Compound & Symmetry & System & Functional & E_f [eV] \\
\hline
In1 Pd2 Si1 Sr1 & P4/nmm, tetragonal & V_Sr^0, pure-element reservoirs, 30-atom supercell & DFT-PBEsol & 3.42 \\
Pd1 Zn8 & I4/mmm, tetragonal & H_i^0, 27-atom host supercell, Zn-rich regime & r2SCAN+SOC & 1.27 \\
Ge3SiO8 & C2 & neutral O interstitial, 24-atom cell, from the pure elements & DFT-r2SCAN & 2.01 \\
InAl3P4 & Pm & neutral In-on-P antisite (site 1 of 4), 32-atom cell, from the pure elements & MACE-MPA-0 (machine-learned potential) & 2.56 \\